Calculated properties

compound; space group; system; functional; remark; binding energy with respect to E_F [eV]
Sr2MoO4; Immm; Sr 3d5/2 core level; HSE06 hybrid DFT; The crystal has few states at the Fermi level, so the lifted electron may raise that level in the supercell, and the energy with it. In r2SCAN such crystals' lines lay up to 0.8 eV above those with the electron taken out; 132.40